Computed values

1. amorphous Ga-Zn oxide (Ga:Zn = 1:1), Ga atom (bonded to 4 O; 2.93 Å from the defect) at interstitial H (charge -1; as a hydroxyl; nearest metals Zn at 2.4 Å, Ga at 2.5 Å, Ga at 2.6 Å, Zn at 2.6 Å and Ga at 2.9 Å): DFT-r2SCAN (remark: such values missed their lab check; a learned potential made the glass; metals trap two of the electrons) ⁷¹Ga quadrupole coupling constant (C_Q) -19.5 MHz, asymmetry parameter η of the electric field gradient tensor 0.75
2. an O vacancy holding one H in amorphous In2O3 (in cells of 150 atoms): DFT-r2SCAN (remark: a learned potential made the glass; not checked against measurements) site-to-site standard deviation of the H incorporation energy into the vacancy from H2 gas, per H, q = 0 (empty) and q = +1 (filled), EF at the CBM 0.64 eV, site-to-site standard deviation of the H incorporation energy into the vacancy from H2 gas, per H, q = +2 (empty) and q = +1 (filled), EF at the CBM 0.23 eV
3. SiH2I2* → SiHI2* + H* on a RuSi(110) slab (CsCl type, Ru/Si-terminated) with a preadsorbed I coverage of 5.1 nm⁻², slab area 0.97 × 10⁻¹⁴ cm² per cell: rev-vdW-DF2 (remark: not checked against measurements; the layer rearranges into a higher form than its reference, and a lower one may exist) surface reaction energy ΔE, each adsorbate in its own cell -0.04 eV
4. aqueous conversion of [Ba(H2O)9]²⁺ (tricapped trigonal prismatic, singlet) to [Ba(H2O)8]²⁺ (square antiprismatic, singlet), liquid water as the balancing species: r2SCAN-D4/SMD//B3LYP-D4 with no outer waters (remark: not checked against measurements) standard Gibbs free energy change at 25 °C 1.4 kJ/mol
5. amorphous SiO2 with 2.1 OSiMe3 and 2.1 OH per nm², etch step (*O)3Si(OSi(CH3)3) + HF(g) + HF(g) → (*O)2SiF(OSi(CH3)3) + *OH + HF(g) (HF breaking the Si-O back bond, with a second HF as the proton's relay), at the Si that starts bonded to O at 1.60, O at 1.60, O at 1.66 and O at 1.66 Å, whose 1.66 Å bond breaks, 1.45 nm² cell: RPBE//r2SCAN+rVV10 (remark: not checked against measurements; one patch of a glass that a learned potential made; one site of one small amorphous model; the reference surface relaxed to a lower form) coadsorption energy E_coads of both reactant molecules (negative = bound) -0.64 eV, energy of the separated products relative to the separated reactants -0.19 eV, E(separated products) − E(separated reactants) at the best site found -1.26 eV, reaction energy from separated reactants to adsorbed products -0.47 eV
6. a regular Hf atom (as a self-trapping site) near the interface of HfO2/SiO2 on Si0.75Ge0.25(001) strained to Si, 0.7 Å into the amorphous SiO2 from interface 2, the first interface of SiO2 with HfO2, at a site bonded to 5 O, Fermi level at the VBM of Si0.75Ge0.25: DFT-HSE06 (remark: one site in one model; not checked against measurements) formation energy for charge 0 with the neutral as-built site as zero 0.00 eV, formation energy for charge -1 with the neutral as-built site as zero 1.43 eV
7. a shorted capacitor of polar (Pca21) HfO2 (001) between N-ended VN(111) electrodes, 8 cation planes thick, rock-salt VN strained to fit the film, abrupt single-domain model, polarization counted from cubic fluorite: PBEsol on r2SCAN+rVV10 geometries (remark: not checked against measurements; an electrode reconstructed) out-of-plane electric field E_film (negative if opposed to the polarization P) 11.2 MV/cm
8. V_N near the SiO2/GaN interface on the polar faces of GaN, 5.9 Å deep in GaN, interface 2, N-face (000-1) GaN/SiO2: HISS (remark: one site in one model; shallow levels aren't counted) q(EF = E_VBM), GaN 3 e, most stable defect charge when the Fermi energy is at the bottom of the GaN conduction band -1 e